{"compound": "Zr3C2S", "space_group": "P63/mmc, No. 194", "system": "neutral C vacancy, 48-atom cell", "method": "SOGGA", "density of states within about 0.4 eV of the Fermi level [states/eV per atom]": 0.275}
{"compound": "(001) LaPdIn2 surface", "space_group": "Cmcm, No. 63", "system": "18.7 Å film", "method": "hybrid DFT (HSE06)", "work function [eV]": 3.88}
{"compound": "CaIn5O8", "space_group": "F-43m, No. 216", "system": "Zn-on-In substitution (4-fold site), 1 in 20", "method": "PET-MAD-S 1.6 (machine-learned potential)", "substitution energy [eV]": -1.11}
{"compound": "Sc2Ga2Al", "space_group": "P4/mbm, No. 127", "system": "neutral Al vacancy, 30-atom cell, from the pure elements", "method": "MS-B86bl", "remark": "doubtful: it includes the strain energy of another functional's geometry", "formation energy [eV]": 2.05}
{"compound": "(110) L21 Ni2MnSn surface", "system": "6.3 Å film", "method": "DFT (r2SCAN)", "net magnetic moment [μB/atom]": 1.19}
{"compound": "Al2B4N5P", "space_group": "R3, No. 146", "method": "PBEsol+D3", "hole mass (harmonic mean over directions) [m_e]": 1.321}
{"compound": "TaMoSe4", "system": "2D sheet", "method": "MS0", "density of states within about 0.4 eV of the Fermi level [states/eV per atom]": 0.488}
{"compound": "CdZn2Te3", "space_group": "P3m1, No. 156", "method": "DFT (r2SCAN)", "lattice constant a [Å]": 4.418, "lattice constant c [Å]": 21.81}